DFT results

r2SCAN predicts that orthorhombic Fe (Cmcm, #63) has a permittivity at 633 nm (ε1) of -0.71 and a permittivity at 633 nm (ε2) of 20.
r2SCAN gives orthorhombic Zn5Ga (Cmmm, #65) a permittivity at 633 nm (ε1) of -32 and a permittivity at 633 nm (ε2) of 7.5.
r2SCAN gives WC-type HfS (P-6m2) a permittivity at 633 nm (ε1) of 13 and a permittivity at 633 nm (ε2) of 22.
r2SCAN predicts that tetragonal Ca2CuZn7 (P-4m2, #115) has a permittivity at 633 nm (ε1) of -21 and a permittivity at 633 nm (ε2) of 9.2.
r2SCAN gives cubic PdCu7 (Fm-3m, #225) a permittivity at 633 nm (ε1) of -13 and a permittivity at 633 nm (ε2) of 14.
r2SCAN gives tetragonal Zr2CuGa2 (P4/mbm, #127) a permittivity at 633 nm (ε1) of 2.0 and a permittivity at 633 nm (ε2) of 23.
r2SCAN gives orthorhombic Sc2Zn3Al3 (Pmmm, #47) a permittivity at 633 nm (ε1) of 0.68 and a permittivity at 633 nm (ε2) of 21.
r2SCAN predicts that orthorhombic Zr2VCo2 (Immm, #71) has a permittivity at 633 nm (ε1) of -5.2 and a permittivity at 633 nm (ε2) of 35.
r2SCAN gives monoclinic Sr2AgSn3 (Cm, #8) a permittivity at 633 nm (ε1) of 3.2 and a permittivity at 633 nm (ε2) of 21.
r2SCAN gives Li3Tl (Fm-3m) a permittivity at 633 nm (ε1) of -9.7 and a permittivity at 633 nm (ε2) of 2.3.
r2SCAN predicts that CaRuZn3 (Cmcm) has a permittivity at 633 nm (ε1) of -4.9 and a permittivity at 633 nm (ε2) of 20.
r2SCAN gives tetragonal La2MgPd2 (P4/mbm, #127) a permittivity at 633 nm (ε1) of -4.6 and a permittivity at 633 nm (ε2) of 12.
r2SCAN gives Y2Rh4Zn2B (I4/mmm) a permittivity at 633 nm (ε1) of 0.78 and a permittivity at 633 nm (ε2) of 20.
r2SCAN predicts that orthorhombic LaMg5 (Cmmm, #65) has a permittivity at 633 nm (ε1) of -16 and a permittivity at 633 nm (ε2) of 23.
r2SCAN gives orthorhombic MgCuAl (Cmcm, #63) a permittivity at 633 nm (ε1) of -11 and a permittivity at 633 nm (ε2) of 29.
r2SCAN predicts that tetragonal Sc2PtAu (P4/mmm, #123) has a permittivity at 633 nm (ε1) of -4.7 and a permittivity at 633 nm (ε2) of 5.3.
r2SCAN predicts that orthorhombic Ti3Sn (Pmmn, #59) has a permittivity at 633 nm (ε1) of 2.0 and a permittivity at 633 nm (ε2) of 21.
r2SCAN predicts that orthorhombic CaScIn (Pnma, #62) has a permittivity at 633 nm (ε1) of -3.4 and a permittivity at 633 nm (ε2) of 20.
r2SCAN predicts that tetragonal YRuSb2 (P4/nmm, #129) has a permittivity at 633 nm (ε1) of -7.7 and a permittivity at 633 nm (ε2) of 16.
r2SCAN gives Ca3Ni6PdB2 (R-3m) a permittivity at 633 nm (ε1) of -3.9 and a permittivity at 633 nm (ε2) of 15.
r2SCAN gives orthorhombic Ca2Pd4Ga3 (Cmce, #64) a permittivity at 633 nm (ε1) of -8.8 and a permittivity at 633 nm (ε2) of 14.
r2SCAN predicts that rhombohedral Y2Mg3Zn3 (R3m, #160) has a permittivity at 633 nm (ε1) of 3.2 and a permittivity at 633 nm (ε2) of 15.
r2SCAN gives rhombohedral Ba2PdCuAl6 (R-3m, #166) a permittivity at 633 nm (ε1) of 4.0 and a permittivity at 633 nm (ε2) of 23.
r2SCAN gives tetragonal La4ZrN5 (I4, #79) a permittivity at 633 nm (ε1) of 6.5 and a permittivity at 633 nm (ε2) of 2.2.
r2SCAN gives tetragonal Y2IrAu3Al4 (P-4m2, #115) a permittivity at 633 nm (ε1) of -5.5 and a permittivity at 633 nm (ε2) of 13.
r2SCAN predicts that cubic Ti3CoAl2C (Fd-3m, #227) has a permittivity at 633 nm (ε1) of 0.83 and a permittivity at 633 nm (ε2) of 18.
r2SCAN predicts that Hf6N (P-31c) has a permittivity at 633 nm (ε1) of 5.7 and a permittivity at 633 nm (ε2) of 19.
r2SCAN gives hexagonal Y3PtIn3Sn2 (P-62m, #189) a permittivity at 633 nm (ε1) of 8.7 and a permittivity at 633 nm (ε2) of 24.
r2SCAN predicts that rhombohedral Rh2AuIn4 (R-3m, #166) has a permittivity at 633 nm (ε1) of -7.1 and a permittivity at 633 nm (ε2) of 16.
r2SCAN gives hexagonal Zr3NiIr2Ga3 (P-62m, #189) a permittivity at 633 nm (ε1) of 5.7 and a permittivity at 633 nm (ε2) of 24.
r2SCAN gives tetragonal Ca4TlPb3 (P4/mmm, #123) a permittivity at 633 nm (ε1) of -10 and a permittivity at 633 nm (ε2) of 4.6.
r2SCAN predicts that V2Mo3Cr (Cmmm) has a permittivity at 633 nm (ε1) of -0.74 and a permittivity at 633 nm (ε2) of 32.